First-principles data

[DFT (LDA)] GeSe (germanium monoselenide), isolated sheet: frequency of the lowest Γ-point optical mode (negative values denote imaginary frequencies) = 25.19 1/cm
[PET-OMat-S (machine-learned potential)] ThCr2Si2-type Co2BaAs2 (I4/mmm): V/N = 20.0 Å³ per atom